At the HSE12s level, triuranium octoxide [Cmmm] (C222 before optimization) shows a net magnetic moment μ of 0.18 μ_B/atom.
At the DFT (PBEsol) level, Fe5Co3NiPd [Cm] (+0.75% uniaxial strain along [010]) shows a net magnetic moment μ of 1.98 μ_B/atom.
At the DFT (PBEsol) level, CsVAs$_{2}$O$_{7}$ [C2] (+3% isotropic strain within the (010) plane) shows a net magnetic moment μ of 0.18 μ_B/atom.
At the PBEsol+SOC level, CrPt$_{9}$Ag$_{2}$ [P4/mmm] shows a net magnetic moment μ of 0.22 μ_B/atom.